When Sr-Si co-doped h-BN-like GaN (4.17% Sr, 4.17% Si of cation sites), constrained to be planar (stress-free, one quasi-random Ga44Sr2Si2N48 cell) is calculated with DFT (PBEsol) (remark: not checked against measurements), the total energy relative to the wurtzite structure is 458.6 meV per formula unit. When an O atom (neighbours Ga at 1.82 Å (which has 4 O), Zn at 1.93 Å (4 O), Ga at 1.93 Å (4 O); 2.91 Å from the defect) at an O vacancy (charge 0; the missing O was bonded to 2 In and 1 Ga; nearest metals Ga at 1.5 Å, In at 1.7 Å, In at 2.2 Å, Ga at 3.3 Å and Ga at 3.5 Å) in amorphous 1:1:2 indium-gallium-zinc oxide is calculated with LAK ΔSCF on r2SCAN geometries (remark: not checked against measurements; a learned potential made the glass), the O 1s binding energy relative to the average for oxygen in the defect-free film is 0.20 eV.